YC₇I₂ [C2/m, no. 12] by r²SCAN+rVV10 -> formation enthalpy -0.42 eV/atom
Gd₂NiSi₂ [Amm2, no. 38] by r²SCAN -> formation enthalpy -0.79 eV/atom
ScHfN₂Cl [P3m1, no. 156] by r²SCAN+rVV10 -> formation enthalpy -2.12 eV/atom
MnPd₂F₆ [P-31m, no. 162] by HSE06 -> formation enthalpy -1.87 eV/atom
Cs₃YF₆ [Fm-3m, no. 225] by r²SCAN -> formation enthalpy -3.53 eV/atom
Sr₃Cu₂Fe₂O₅S₂ [I4/mmm, no. 139] by r²SCAN -> formation enthalpy -1.96 eV/atom
Li₂CoH₇ [Fmm2, no. 42] by r²SCAN -> formation enthalpy -0.21 eV/atom
Ge₃Mo₄Se₁₁ [P3, no. 143] by r²SCAN+D4 -> formation enthalpy -0.54 eV/atom